Calculated properties

Compound  Symmetry  System  Functional  Result
SnGeSSe3  C2/m  neutral Se vacancy (site 3 of 3), 24-atom cell  HSE06+D3(BJ)  calculated largest energy gap near the Fermi level 0.356 eV; calculated gap between the highest occupied and lowest unoccupied levels 0.356 eV
CaMg5Sc4  #123  Lu(Sc) defect (next to 8 Mg and 6 Sc), on 1 of 16 sublattice sites  PET-OMat-S (machine-learned potential)  energy of substitution 0.0 eV